First-principles data

1. pristine (110) face of RuAl, ordered monolayer of the phosphonic acid C11H25O3P (R-PO(OH)2 → RPO3H* + ½ H2, R = undecyl), 3.99 × 10¹⁴ molecules/cm², 1 per cell: optB88-vdW on rev-vdW-DF2 geometries (remark: this kind of calculation missed its lab check; r2SCAN+rVV10's magnetism here may be an artefact; such changes were mostly too negative; noisy by about 0.05 eV) coating-induced work function change -1.04 eV
2. Ir(111) (clean surface), ordered monolayer of the amine C6H7N (R-NH2 → RNH2*, R = phenyl), 5.24 × 10¹⁴ molecules/cm², 2 per cell: r2SCAN+rVV10 on rev-vdW-DF2 geometries (remark: this kind of calculation missed its lab check; such changes were mostly too negative; not every molecule is bonded to the surface) coating-induced work function change -2.23 eV
3. Ta(110) (clean surface), ordered monolayer of the sulfonic acid C8H18O3S (R-SO3H → RSO3* + ½ H2, R = octyl), 4.35 × 10¹⁴ molecules/cm², 1 per cell: rev-vdW-DF2 (remark: this kind of calculation missed its lab check; such changes were mostly too negative; its size may be too small, as electrons can leak through the layer) coating-induced work function change -3.45 eV
4. Al(111) (clean surface), ordered monolayer of the alkyne C10H18 (R-C≡CH → RCC* + ½ H2, R = octyl), 4.84 × 10¹⁴ molecules/cm², 1 per cell: BEEF-vdW on rev-vdW-DF2 geometries (remark: this kind of calculation missed its lab check; such changes were mostly too negative; a thicker slab binds a little more weakly) coating-induced work function change -1.38 eV
5. pristine (100) face of MgO, ordered monolayer of the alcohol C18H38O (R-OH → RO* + H*, R = octadecyl, H* on a surface anion), 4.55 × 10¹⁴ molecules/cm², 2 per cell: optB88-vdW on rev-vdW-DF2 geometries (remark: this kind of calculation missed its lab check; such changes were mostly too negative; protons moved, so the layer isn't quite the equation's product) coating-induced work function change Δφ from the vacuum level shift under flat-band conditions 0.01 eV
6. pristine (100) face of ZrN, ordered monolayer of the phosphonic acid C4H11O3P (R-PO(OH)2 → RPO3H* + ½ H2, R = butyl), 3.18 × 10¹⁴ molecules/cm², 1 per cell: rev-vdW-DF2 (remark: this kind of calculation missed its lab check; such changes were mostly too negative) coating-induced work function change 0.21 eV
7. Rh(111) (clean surface), ordered monolayer of the carboxylic acid C12H24O3 (R-COOH → RCOO* + ½ H2, R = 11-hydroxyundecyl), 4.6 × 10¹⁴ molecules/cm², 2 per cell: rev-vdW-DF2 (remark: this kind of calculation missed its lab check; such changes were mostly too negative) coating-induced work function change -2.20 eV
8. Au(111) (clean surface), ordered monolayer of the phosphonic acid C4H11O3P (R-PO(OH)2 → RPO3* + H2, R = butyl), 3.92 × 10¹⁴ molecules/cm², 2 per cell: r2SCAN+rVV10 on rev-vdW-DF2 geometries (remark: this kind of calculation missed its lab check; such changes were mostly too negative; without the herringbone reconstruction) coating-induced work function change 0.29 eV
9. Ni(111) (clean surface), ordered monolayer of the alkyne C20H38 (R-C≡CH → RCC* + ½ H2, R = octadecyl), 5.5 × 10¹⁴ molecules/cm², 2 per cell: r2SCAN+rVV10 on rev-vdW-DF2 geometries (remark: this kind of calculation missed its lab check; such changes were mostly too negative) coating-induced work function change -1.29 eV
10. bare TiN(100), ordered monolayer of the alcohol C18H38O (R-OH → RO* + ½ H2, R = octadecyl), 3.2 molecules per nm², 2 per cell: rev-vdW-DF2 (remark: this kind of calculation missed its lab check; such changes were mostly too negative) coating-induced work function change 0.19 eV
11. clean monoclinic HfO2(001), ordered monolayer of the phosphonic acid C6H2F5O3P (R-PO(OH)2 → RPO3H* + H*, R = pentafluorophenyl, H* on a surface anion), 1.9 × 10¹⁴ molecules/cm², 1 per cell: optB88-vdW on rev-vdW-DF2 geometries (remark: this kind of calculation missed its lab check; such changes were mostly too negative; the surface may rebuild to a lower form; protons moved, so the layer isn't quite the equation's product; includes a rearrangement of the surface; the reference surface relaxed to a lower form) coating-induced work function change Δφ from the vacuum level shift under flat-band conditions -1.20 eV
12. Ru(0001) (clean surface), ordered monolayer of the phosphonic acid C18H39O3P (R-PO(OH)2 → RPO3H* + ½ H2, R = octadecyl), 4.54 × 10¹⁴ molecules/cm², 2 per cell: r2SCAN+rVV10 on rev-vdW-DF2 geometries (remark: this kind of calculation missed its lab check; such changes were mostly too negative) coating-induced work function change -2.66 eV
13. pristine (10-10) face of GaN, ordered monolayer of the amine C18H39N (R-NH2 → RNH2*, R = octadecyl), 2.43 × 10¹⁴ molecules/cm², 2 per cell: BEEF-vdW on rev-vdW-DF2 geometries (remark: this kind of calculation missed its lab check; such changes were mostly too negative; protons moved, so the layer isn't quite the equation's product) coating-induced work function change Δφ from the vacuum level shift under flat-band conditions -0.45 eV
14. Cu(100) (clean surface), ordered monolayer of the carboxylic acid C13H10O2 (R-COOH → RCOO* + ½ H2, R = biphenyl-4-yl), 5.26 × 10¹⁴ molecules/cm², 2 per cell: BEEF-vdW on rev-vdW-DF2 geometries (remark: this kind of calculation missed its lab check; such changes were mostly too negative) coating-induced work function change -1.19 eV
15. uncovered (110) surface of TiO2 with the rutile structure, ordered monolayer of the phosphonic acid C11H25O3P (R-PO(OH)2 → RPO3H* + H*, R = undecyl, H* on a surface anion), 5.23 × 10¹⁴ molecules/cm², 2 per cell: optB88-vdW on rev-vdW-DF2 geometries (remark: this kind of calculation missed its lab check; sensitive to the slab's thickness; such changes were mostly too negative; not every molecule is bonded to the surface; protons moved, so the layer isn't quite the equation's product) coating-induced work function change Δφ from the vacuum level shift under flat-band conditions -1.55 eV
16. bare tetragonal SrTiO3(001), TiO2-ended, ordered monolayer of C6H6O (R-OH → RO* + H*, R = phenyl, H* on a surface anion), 4.95 × 10¹⁴ molecules/cm², 3 per cell: rev-vdW-DF2 (remark: this kind of calculation missed its lab check; such changes were mostly too negative) coating-induced work function change Δφ from the vacuum level shift under flat-band conditions -0.53 eV